Computed values

crystal & space group & theory & atomic volume [Å^3/atom] \\
\hline
CeNi2Al3 & P6/mmm & r2SCAN & 16.1 \\
hexagonal LaIn3 & P63/mmc & PBE & 27.5 \\